First-principles data

## InAl3P4 [P-43m], Ta on In's site, an ordered alloy
r2SCAN with HSE06 band edges results
remark: such peaks were too low in GaN
emission peak if radiative (hole capture at charge 0): 1.14 eV